Computed values

Formula; Symmetry; Case; Method; Result
PtSnSe; P213; -; hybrid DFT (HSE06); computed E_g^dir 1.12 eV
HgZnSiSe₄; I-4; -; r²SCAN+rVV10; computed band-gap energy 1.75 eV
Co2Pt; Immm; double counting: fixed, bands: r2scan, kelvin: 600; r²SCAN+DMFT at 600 K with a fixed double counting, paramagnetic, with an assumed rate for phonons; ρ_DMFT(600 K) 28 uOhm cm
Mg₂SnGeN₄; Pc; -; DFT (r2SCAN); bulk modulus 146 GPa